Simulation summary

When CaRh2O4 in Pnma is calculated with HSE06, the computed least direct gap is 2.77 eV.
We ran r2SCAN0 on LuLiF4 in I41/a, tetragonal and found that its computed least direct gap is 11.43 eV, its density is 6.31 g/cm³ and its energy above competing phases is -21 meV/atom. In experiments on LuLiF4 (I41/a), the band gap is 11.0 eV (scheelite) and the density is 6.186 g/cm³ (scheelite, 300 K).
When orthorhombic AlYO3 is calculated with r2SCAN+U, the computed least direct gap is 6.27 eV.
We ran r2SCAN+rVV10 on defect chalcopyrite Ga2ZnSe4 and found that its computed least direct gap is 2.06 eV. As measured, it has a band gap of 2.2 eV (defect chalcopyrite, 298 K, approximate).